DFT results

formula  system  functional  remark  result
bare Cu(111)  ordered monolayer of the phosphonic acid C10H6F17O3P (R-PO(OH)2 → RPO3H* + ½ H2, R = 1H,1H,2H,2H-perfluorodecyl)  rev-vdW-DF2  not checked against measurements; a small difference, which magnifies errors  energy change per molecule added on taking the packing density from 2.60 to 3.04 per nm² (negative if energy is released) -4.2 eV; energy change per molecule added on taking the packing density from 3.04 to 3.64 per nm² (negative if energy is released) -2.5 eV
clean molybdenum (110) surface  inhibitor layer of aniline (bound by aniline → C6H6N* + ½ H2), 1.54 nm² cell  rev-vdW-DF2//r²SCAN+rVV10  r2SCAN+rVV10 missed its lab check on layers' densities and losses  stepwise reaction energy per added molecule for a coverage increase from 0 to 0.7 molecules/nm² -3.06 eV; stepwise reaction energy per added molecule for a coverage increase from 0.7 to 1.3 molecules/nm² -2.68 eV; stepwise reaction energy per added molecule for a coverage increase from 1.3 to 2 molecules/nm² -2.81 eV; stepwise reaction energy per added molecule for a coverage increase from 2 to 2.6 molecules/nm² -2.52 eV
clean monoclinic HfO2(-111)  ordered monolayer of the thiol C12H26S (R-SH → RS* + H*, R = dodecyl, H* on a surface anion)  r²SCAN+rVV10 on rev-vdW-DF2 geometries  not checked against measurements; a small difference, which magnifies errors; at one density or more, protons moved, so the layer isn't quite the equation's product  energy change per molecule added on taking the packing density from 2.29 to 4.58 per nm² (negative if energy is released) -1.8 eV
a-SiO2 (4.1 OH/nm²)  inhibitor layer of butyltrihydroxysilane (bound by Si(nBu)(OH)3 + H* → SiC4H11O2* + H2O), 1.45 nm² cell  HSE06-D3(BJ)//r²SCAN+rVV10  r2SCAN+rVV10 missed its lab check on layers' densities and losses; one patch of a glass that a learned potential made; the slab has a lower form  stepwise reaction energy per added molecule for a coverage increase from 0 to 0.7 molecules/nm² -1.14 eV; stepwise reaction energy per added molecule for a coverage increase from 0.7 to 1.4 molecules/nm² -0.85 eV; stepwise reaction energy per added molecule for a coverage increase from 1.4 to 2.1 molecules/nm² -0.81 eV; stepwise reaction energy per added molecule for a coverage increase from 2.1 to 2.8 molecules/nm² -0.85 eV; stepwise reaction energy per added molecule for a coverage increase from 2.8 to 3.4 molecules/nm² -0.44 eV
clean tungsten (110) surface  inhibitor layer of 1-octanethiol (bound by OctSH → C8H17S* + ½ H2), 1.48 nm² cell  optB88-vdW//r²SCAN+rVV10  r2SCAN+rVV10 missed its lab check on layers' densities and losses  stepwise reaction energy per added molecule for a coverage increase from 0 to 0.7 molecules/nm² -3.04 eV; stepwise reaction energy per added molecule for a coverage increase from 0.7 to 1.3 molecules/nm² -3.19 eV; stepwise reaction energy per added molecule for a coverage increase from 1.3 to 2 molecules/nm² -3.06 eV; stepwise reaction energy per added molecule for a coverage increase from 2 to 2.7 molecules/nm² -2.67 eV; stepwise reaction energy per added molecule for a coverage increase from 2.7 to 3.4 molecules/nm² -2.81 eV; stepwise reaction energy per added molecule for a coverage increase from 3.4 to 4 molecules/nm² -3.66 eV
a-Al2O3 (7.2 OH/nm²)  inhibitor layer of iodoethane (bound by EtI + H* → C2H5* + HI), 1.11 nm² cell  HSE06-D3(BJ)//r²SCAN+rVV10  r2SCAN+rVV10 missed its lab check on layers' densities and losses; one patch of a glass that a learned potential made; the full layer is unfavourable at 200 °C and 100 Pa; the slab has a lower form  stepwise reaction energy per added molecule for a coverage increase from 3.6 to 4.5 molecules/nm² 0.50 eV; stepwise reaction energy per added molecule for a coverage increase from 4.5 to 5.4 molecules/nm² 0.94 eV